Q: What does transition-state theory on rev-vdW-DF2//r2SCAN+rVV10 give for trimethylgallium adsorbed on a full inhibitor layer of (dimethylamino)trimethylsilane (bound by SiMe3(NMe2) + H* → SiC3H9* + C2H7N; 2.8 per nm²) on amorphous SiO2 with 4.1 OH/nm² (1.45 nm² surface unit cell, gas-phase pressure of 10 Pa) (remark: not checked against measurements; one patch of a glass that a learned potential made; the slab has a lower form; with estimated vibrations)?
A: The log10 θeq of the intact molecule at 250 °C, neglecting reactions is -9.0.

Task: estimate the optB88-vdW//r2SCAN+rVV10 result for tetrakis(dimethylamido)hafnium adsorbed on a full inhibitor layer of pinacolborane (bound by HBpin + H* → BC6H12O2* + H2; 1.7 per nm²), less one molecule per cell, on a-Si3N4 with an areal density of 4.3 per nm² for NH2 and 4.3 per nm² for NH (supercell area of 1.16 nm²) (remark: not checked against measurements; crowded by its periodic images; one patch of a glass that a learned potential made; the slab has a lower form).
Answer: energy of molecular adsorption, with negative values meaning bound -1.46 eV

Task: estimate the transition-state theory on optB88-vdW//r2SCAN+rVV10 result for the reaction Ru(tmm)(CO)3 → Ru(tmm)(CO)2* + CO* (Ru(tmm)(CO)3 = tricarbonyl(trimethylenemethane)ruthenium) at a full inhibitor layer of p-toluidine (bound by toluidine → C7H8N* + ½ H2; 1.9 per nm²) on bare ruthenium(0001) (1.57 nm² surface unit cell, gas-phase pressure of 10 Pa) (remark: not checked against measurements; from a constrained structure, not a true saddle; the inhibitors move aside, over an unknown barrier; the top may be a constrained point on the way into the layer; with estimated vibrations).
Answer: common logarithm of the forward reaction rate coefficient (per second, from the adsorbed state) at 250 °C 3.0

Q: What does r2SCAN+rVV10 give for the reaction HfCl4 → HfCl3* + Cl* at a full inhibitor layer of 1-hexene (bound by BuCHCH2 → C6H11* + ½ H2; 2.7 per nm²) on bare copper(111) (supercell area of 1.48 nm²) (remark: not checked against measurements; the inhibitors move aside, over an unknown barrier; the top may be a constrained point on the way into the layer)?
A: The ETS relative to the separated reactants is -0.82 eV and the increase in TS energy caused by the inhibitor, relative to the uninhibited surface, each at its best site is 0.29 eV.

Task: estimate the transition-state theory on HSE06-D3(BJ)//r2SCAN+rVV10 result for the reaction [C4H9S]* + Ru(tmm)(CO)3 → [C4H9S]Ru(tmm)(CO)2* + CO (Ru(tmm)(CO)3 = tricarbonyl(trimethylenemethane)ruthenium) at a full inhibitor layer of butanethiol (bound by BuSH → C4H9S* + H*; 0.8 per nm²) on bare amorphous HfO2 (1.19 nm² cell, gas at 10 Pa) (remark: not checked against measurements; an unconfirmed saddle; one patch of a glass that a learned potential made; with estimated vibrations).
Answer: Arrhenius activation energy of the reaction from the adsorbed state at 250 °C 1.83 eV, common logarithm of the forward reaction rate coefficient (per second, from the adsorbed state) at 250 °C -4.5, log10 kr (reverse reaction, kr in s⁻¹) at 250 °C 2.3 and log10 of the reaction probability at 250 °C -10.1

Task: estimate the r2SCAN+rVV10 result for the reaction [C2H3O2]* + Hf(MeCp)2Me2 → Me* + [C2H3O2]Hf(MeCp)2Me* (Hf(MeCp)2Me2 = dimethylbis(methylcyclopentadienyl)hafnium) at a full inhibitor layer of acetic acid (bound by AcOH → C2H3O2* + ½ H2; 7.4 per nm²), less one molecule per cell, on bare tungsten(110) (supercell area of 1.48 nm²) (remark: not checked against measurements; from a constrained structure, not a true saddle; its electronic state is in doubt).
Answer: reaction barrier from the adsorbed state 4.24 eV

Task: estimate the transition-state theory on r2SCAN+rVV10 result for the reaction Ru(EtCp)2 → C14H17Ru* + H* (by C-H scission, on the surface's metal atoms; Ru(EtCp)2 = bis(ethylcyclopentadienyl)ruthenium) at a full inhibitor layer of (dimethylamino)trimethylsilane (bound by SiMe3(NMe2) → SiC3H9* + C2H6N*; 1.1 per nm²) on Mo(110)-(2×1)-O (0.5 ML, threefold hollow sites) (1.82 nm² surface unit cell, gas-phase pressure of 10 Pa) (remark: not checked against measurements; an unconfirmed saddle; assumes that the H is carried off; the inhibitors move aside, over an unknown barrier; with estimated vibrations).
Answer: log10 of the net rate per site in s⁻¹ at 150 °C, ignoring competing reactions -4.4, log10 of the net rate per site in s⁻¹ at 250 °C, ignoring competing reactions -3.7 and log10 of the net rate per site in s⁻¹ at 350 °C, ignoring competing reactions -3.3

Q: What does r2SCAN+rVV10 give for the reaction Si-H* + Hf(NEtMe)4 → Si-Hf(NEtMe)3* + HNEtMe (Hf(NEtMe)4 = tetrakis(ethylmethylamido)hafnium) on Si0.5Ge0.5(100)-(2×1) with the dangling bond of each dimer atom saturated by one H (supercell area of 1.22 nm²) (remark: this method missed its lab check on barriers; crowded by its periodic images; one random arrangement of the alloy)?
A: The reaction barrier from the adsorbed state is 0.58 eV.

Q: What does transition-state theory on rev-vdW-DF2//r2SCAN+rVV10 give for the reaction [C5H7O2]* + WF6 → F* + [C5H7O2]WF5* at a full inhibitor layer of acetylacetone (enol) (bound by Hacac → C5H7O2* + ½ H2; 3.4 per nm²), less one molecule per cell, on bare (100) face of TiN (1.78 nm² surface unit cell, gas-phase pressure of 10 Pa) (remark: not checked against measurements; from a constrained structure, not a true saddle; its electronic state is in doubt; other bonds change too; the adsorbed precursor is ionized, so this holds only at about one per cell; with estimated vibrations)?
A: The log10 of the net rate per site in s⁻¹ at 250 °C, ignoring competing reactions is -0.5, the log10 of the net rate per site in s⁻¹ at 400 °C, ignoring competing reactions is -0.6 and the log10 of the net rate per site in s⁻¹ at 550 °C, ignoring competing reactions is -0.6.

Task: estimate the optB88-vdW//r2SCAN+rVV10 result for the reaction Ru(chd)(cymene·H)* + H2 → Ru(cymene·H)(H2)* + chd on amorphous WO3 with 4.1 OH per nm² (a model of tungsten's native oxide), carrying the product of O-H* + Ru(cymene)(chd) → O-Ru(chd)(cymene·H)* (1.46 nm² cell) (remark: not checked against measurements; one patch of a glass that a learned potential made).
Answer: overall energy change of reaction from isolated reactants to isolated products 0.93 eV

Q: What does ωB97M-V//r2SCAN+rVV10 give for the reaction [C6H6N]* + Ru(EtCp)2 → EtCp* + [C6H6N]Ru(EtCp) (Ru(EtCp)2 = bis(ethylcyclopentadienyl)ruthenium) at a full inhibitor layer of aniline (bound by aniline + OH* → C6H6N* + H2O; 3.3 per nm²), less one molecule per cell, on hydroxyl-covered hexagonal La2O3(0001) (OH coverage 10.0 nm⁻²) (supercell area of 1.20 nm²) (remark: not checked against measurements; the slab has a lower form; the surface has many forms, and lower ones may exist)?
A: The overall energy change of reaction from isolated reactants to isolated products is 3.14 eV.

Task: estimate the transition-state theory on r2SCAN+rVV10 result for the reaction O-H* + MoCl5 → O-MoCl4* + HCl at a full inhibitor layer of acetic acid (bound by AcOH + OH* → C2H3O2* + H2O; 4.1 per nm²), less one molecule per cell, on a-MoO3 with 4.1 OH/nm² (Mo native oxide model) (1.46 nm² surface unit cell, gas-phase pressure of 10 Pa) (remark: not checked against measurements; a structure isn't fully relaxed; from a constrained structure, not a true saddle; one patch of a glass that a learned potential made; the products lie above the transition state; the reference layer relaxed to a lower form; with estimated vibrations).
Answer: log10 of the net rate per site in s⁻¹ at 250 °C, ignoring competing reactions 2.6, log10 of the net rate per site in s⁻¹ at 400 °C, ignoring competing reactions 2.4 and log10 of the net rate per site in s⁻¹ at 550 °C, ignoring competing reactions 2.2

Task: estimate the optB88-vdW//r2SCAN+rVV10 result for the reaction Ru(C6H6)(chd·H)* + H2 → RuH(C6H6)* + chd·H2 on amorphous TiO2 at 4.1 OH·nm⁻² bearing the O-Ru(C6H6)(chd·H)* species left when Ru(C6H6)(chd) reacts with O-H* and the H goes onto the chd ring (supercell area of 1.46 nm²) (remark: not checked against measurements; a lower path may exist; one patch of a glass that a learned potential made).
Answer: reaction barrier from the adsorbed state 1.08 eV and ETS relative to the separated reactants 0.95 eV

Q: What does optB88-vdW//r2SCAN+rVV10 give for the reaction Hf(NMe2)4 → C8H23HfN4* + H* (by C-H scission; Hf(NMe2)4 = tetrakis(dimethylamido)hafnium) at a full inhibitor layer of ethanol (bound by EtOH → C2H5O* + H*; 5.1 per nm²), less one molecule per cell, on clean (001) surface of C54-TiSi2 (supercell area of 1.57 nm²) (remark: not checked against measurements; a product has no bond to the surface, and might desorb; the inhibitors move aside, over an unknown barrier; the slab has a lower form)?
A: The ΔE, separated reactants → adsorbed products is 0.80 eV.

Q: What does transition-state theory on r2SCAN+rVV10 give for the reaction C5H7O2* + H2O → Hacac + OH* at a full inhibitor layer of acetylacetone (enol) (bound by Hacac → C5H7O2* + ½ H2; 2.4 per nm²) on bare platinum(111) (1.67 nm² surface unit cell, gas-phase pressure of 10 Pa) (remark: this method missed its lab check on layers' densities and losses; a higher saddle may lie on the way)?
A: The Arrhenius activation energy of the reaction from the adsorbed state at 250 °C is 1.41 eV, the log₁₀ of the Arrhenius prefactor for the surface reaction starting from the adsorbed state, in s⁻¹, at 250 °C is 12.2, the common logarithm of the forward reaction rate coefficient (per second, from the adsorbed state) at 250 °C is -1.4 and the log10 of the reaction probability at 250 °C is -13.4.

Q: What does RPBE//r2SCAN+rVV10 give for the reaction AlMe2(OiPr) → AlMe(OiPr)* + Me* (AlMe2(OiPr) = isopropoxodimethylaluminium) on non-crystalline RuO2 skin on Ru(0001) carrying 3.8 OH groups per nm² (native oxide of ruthenium, modelled) (supercell area of 1.57 nm²) (remark: r2SCAN+rVV10 missed its lab check on barriers; a higher saddle may lie on the way; a structure isn't fully relaxed; its electronic state is in doubt; one patch of a glass that a learned potential made; the reference surface relaxed to a lower form)?
A: The ETS relative to the separated reactants is -0.59 eV.

Q: What does r2SCAN+rVV10 give for the reaction MoO2Cl* + H2 → MoHOCl(OH)* on wurtzite CoO(0001) with 5.7 bridging OH per nm² (a model of cobalt's native oxide), carrying the product of MoO2Cl2 → MoO2Cl* + Cl* (supercell area of 1.40 nm²) (remark: not checked against measurements; other bonds change too)?
A: The reaction barrier from the adsorbed state is 1.53 eV, the ETS relative to the separated reactants is 1.39 eV and the ΔE, separated reactants → adsorbed products is 0.16 eV.